{"compound": "FeNi2Pt (110) surface", "space_group": "Pmmm", "system": "film 8.4 angstroms in thickness", "method": "r²SCAN", "electron work function [eV]": 5.1}
{"compound": "CaMn2Ge2", "space_group": "I4/mmm", "system": "(100) surface, 7.9 Å film", "method": "r²SCAN", "remark": "doubtful", "electron work function [eV]": 3.9}